compound & space group & system & theory & remark & result & measured \\
\hline
TaCu$_{2}$ & No. 69 & - & r2SCAN+rVV10 & - & DOS near E$_{F}$ (about ±0.4 eV) 0.711 states/eV per atom & - \\
Al$_{4}$InP$_{3}$Se$_{3}$ & No. 25 & using the Al$_{4}$GaP$_{3}$Se$_{3}$ cell parameters & GGA-PBEsol & - & lowest optical phonon frequency at Γ (imaginary shown as negative) 42.50 cm^-1 & - \\
strontium indate & No. 62 & (010) in-plane biaxial strain of -3%, no out-of-plane cell relaxation & r²SCAN & doubtful: two programs disagree under PBEsol & strain energy E$_{s}$ 26.06 meV per atom & - \\
Ga3N2As & P3m1 & -1% biaxial strain in the (10-10) plane & HSEsol & - & DOS near E$_{F}$ (about ±0.4 eV) 0.057 states/eV per atom; strain energy E$_{s}$ 2.590 meV per atom; average in-plane stress (σ$_{xx}$ + σ$_{yy}$)/2 (tensile > 0) -2.900 GPa & - \\
Bi2Te3 & C2/m & - & BEEF-vdW & - & theoretical bandgap 0.6 eV & Bi2Te3 (phase not stated): band gap 0.13 eV (single crystal, 298 K, indirect, from absorption edge shape, optical transmission) \\
Ba2H3Br & P-3m1 & on the lattice of Ba2H3I & GGA-PBEsol & - & low-frequency dielectric constant 13 & - \\
GeSeSO$_{8}$ & No. 8 & - & rVV10 & - & electron effective mass m* 0.65 m_e & - \\
Ti$_{4}$AuAg & No. 123 & - & r²SCAN & - & c-axis resistivity–mean free path product 14.90 10⁻¹⁶ Ω m² & - \\